rev-vdW-DF2 predicts that the F_Ir defect 2.3 Å beneath the Al/Ir-terminated (110) surface of IrAl (optimized geometry has F off its nominal site) has a height of the fluorine atom over the uppermost atoms of the pristine surface of -1.89 Å, an off-site displacement of F of 0.83 Å, a shortest F–Al distance of 2.04 Å, a Bader charge on F of -0.95 e and a Δr_max (host atoms) of 0.19 Å.